vdW-DF-C09 predicts that tetragonal CHN (at a pressure of 6 GPa) has a volume of 8.7 Å³ per atom.

mBEEF gives TaIrGe (P-6m2) (remark: doubtful) an average band velocity magnitude at EF of 4.901 10⁵ m/s.